Calculated properties

AgCo(SO₄)₂ (#2) by r2SCAN+U → O 2p orbital occupancy per atom 4.9, DOS-weighted average of E − E_VBM over occupied O 2p states -3.51 eV
Mg3Ga8 (Immm) by r²SCAN → reflection dip wavelength λ_dip 740 nm, dip reflectance 61 %
Ca-Ag-Sn compound Ca₄Ag₃Sn (#25) by r²SCAN → Ca 3d partial density of states at the Fermi level per eV per Ca atom 0.42, Ag 4d partial density of states at the Fermi level per eV per Ag atom 0.021, Sn 5s partial density of states at the Fermi level per eV per Sn atom 0.020, Sn 5p partial density of states at the Fermi level per eV per Sn atom 0.56
Ca₃Ga₂GeSi (#44) by r²SCAN → average Bader charge of Ca 1.37 e, average Bader charge of Ga -0.60 e, average Bader charge of Ge -1.48 e, average Bader charge of Si -1.42 e
Ba-Mg-Sn compound Ba₂Mg₅Sn₃ (#72) by r²SCAN → average Bader charge of Ba 1.22 e, average Bader charge of Mg 0.95 e, average Bader charge of Sn -2.40 e
Li₄Al₃Ge₃O₁₂Br sodalite by r²SCAN → mean atomic volume 14.1 A^3/atom
La₃IrIn₃Ge₂ (lanthanum iridium indium germanide) (#189), 193Ir Mössbauer effect by r²SCAN → Ir isomer shift relative to Ir metal 0.15 mm/s
Rb₂MgGaSb₂ (rubidium magnesium gallium antimonide) (#72) by r2SCAN+rVV10 → Fermi-level DOS including spin-orbit effects 0.12 per eV per atom
Mg-Pt-Au compound Mg₅Pt₆Au (#71) by r²SCAN → L* 81, CIELAB red-green coordinate a* -2, b* 6, CIE 1976 a,b chroma 7
Ca-Pd-In compound CaPdIn₄ (#63) by r²SCAN → average Bader charge of Ca 1.38 e, average Bader charge of Pd -1.06 e, average Bader charge of In -0.08 e
PdSi₂ (palladium silicide) (#64) by r²SCAN → mean Bader atomic volume of palladium 17.5 Å3, mean Bader atomic volume of silicon 14.4 Å3
Bi₃FeO₆ (bismuth iron oxide) (#36) by r2SCAN+U → electric field gradient Vzz at Fe -8.52 ×10²¹ V/m², EFG asymmetry parameter η at the Fe site 0.62